First-principles data

Compound & Symmetry & System & Method & Remark & Result \\
\hline
Nb4RuRhAl6 & P-3m1 & - & r²SCAN & - & heat of formation -0.6 eV atom⁻¹ \\
Ti6TaSiC4 & P-6m2 & - & LDA & - & electronic density of states near the Fermi level (within about 0.4 eV) 0.467 states/eV per atom \\
ScHf4Rh5 & P4/mmm & (110) surface, 4.6 Å film & LDA & - & vacuum work function 3.7 eV \\
Cs2Sb & Pnma & neutral Cs vacancy (11-fold site), 48-atom cell & LDA & doubtful: the moment doesn't fit the electron count, so bands are partly filled on this k-mesh & net spin magnetisation per cell 0.556 μB; largest on-site spin moment 0.023 μB \\
InGa5AlSb7 & Cm & neutral Ga vacancy (site 3 of 5), 42-atom cell & r²SCAN & - & largest on-site spin moment 0.143 μB \\
CaPdGa$_2$Ge(100) slab & I4mm, tetragonal & film thickness 6.2 Å & LDA & doubtful: it includes the strain energy of another functional's geometry & surface formation energy 1.2 J/m^2 \\
InAl$_2$GaAs$_2$Sb$_2$ & Cm, monoclinic & - & r2SCANh & doubtful: it includes the strain energy of another functional's geometry & energy relative to the composition-weighted average of InAl$_3$As$_2$Sb$_2$ and InGa$_3$As$_2$Sb$_2$ in their Cm forms -9.005 meV atom⁻¹ \\
Th3Sb4 & I-43d & S substituting for Sb, 1 in 16 & N12 & - & theoretical energy of the lowest unoccupied state relative to the highest occupied state 0.000 eV \\
Yb7Au3 & P63mc & - & BEEF-vdW & - & electronic density of states near the Fermi level (within about 0.4 eV) 0.567 states/eV per atom \\
TaS$_2$ & R$\bar{3}$m, rhombohedral & In incorporated on the Ta sublattice, doped with 8.33% indium & HSE06+D3(BJ) & doubtful: the cells may differ in a second way, such as a distortion that only some of them made, so their differences needn't come from the stated change & electronic density of states near the Fermi level (within about 0.4 eV) 0.186 states/eV per atom \\
Ti$_2$Ta$_2$C$_3$ & P$\bar{1}$, triclinic & - & r²SCAN & - & a 3.117 angstrom; b 5.326 angstrom; c 5.413 angstrom; ρ$_{calc}$ 9.727 g cm⁻³; nearest-neighbor distance averaged over all atoms 2.128 angstrom; average distance between Ta and its 5 nearest neighbours 2.201 angstrom \\
Mn2AlSi & P4/mmm & - & HSE06 & - & theoretical E$_g$ 0.0 eV \\
Zn4SSe3 & P-4m2 & Cu substituting for Zn (next to 4 Se), 1 in 16 & PBEsol & doubtful & net spin magnetisation per cell 0.274 μB; largest on-site spin moment 0.081 μB \\
NaZnAsO4 & I-4 & - & SevenNet-l3i5 (machine-learned potential) & - & elastic stiffness c44 26.63 GPa; ν$_H$ 0.306; longitudinal sound velocity v$_l$ (polycrystalline) 4.094 km s⁻¹; aggregate shear-wave velocity V$_S$ 2.163 km s⁻¹; elastic Debye temperature θ$_D$ 290.3 K \\
PbBiO2Cl & Cmcm & (110) surface, 20.4 Å film & LAK & doubtful: it includes the strain energy of another functional's geometry & surface formation energy 0.5 J/m^2 \\
TiNi$_3$Al$_4$(100) slab & I4/mmm, tetragonal & film thickness 9.7 Å & PBEsol & - & theoretical E$_g$ 0.0 eV \\